Calculated properties

Calculations on Ti2NbCo8Cu in Pmm2 (+2% biaxial strain in the (001) plane) with DFT (PBEsol) yield a DOS near E_F (about ±0.4 eV) of 1.391 states/eV per atom, an elastic strain energy of 10.13 meV/atom and a half-trace of the in-plane stress tensor (compression negative) of 6.862 GPa.
With DFT (PBEsol), we obtain for Hf2 N4 Ti1 V1 in Cmmm (-1% (001) biaxial strain) a distance from hafnium to the furthest atom in its first coordination sphere of 2.175 angstrom and a strain along the (001) plane normal of 0.715 %.
With GW (G0W0 from PBE), we obtain for ordered Mg₀.₇₅Zn₀.₂₅O in Cmmm (ε = -2.4% along [010], all other strain components zero) a computed E_gap of 5.48 eV.
Calculations on Cu2GaAlO4 in P2/m with DFT (PBEsol) yield a bulk modulus K of 174 GPa.